We ran MACE-MPA-0 (machine-learned potential) on Fe2 Mn1 Ni8 Pt1 (Pmmm) and found that its isotropic shear modulus μ (Hill approximation) is 100.8 GPa, its Hill-averaged Young's modulus is 259.5 GPa, its VRH Poisson's ratio is 0.287, its speed of sound (longitudinal, polycrystalline) is 5.862 km/s, its shear sound speed (polycrystalline) is 3.203 km/s and its Debye temperature ΘD from the average sound velocity is 468.4 K.
When AgIn (P-3m1) (+2% biaxial strain in the (0001) plane) is calculated with AM05 (remark: doubtful: the k-mesh, or the interpolation on it, may be too coarse), the N(E) within ~0.2 eV of EF is 0.387 states/eV per atom and the average Fermi velocity is 8.968 10⁵ m/s.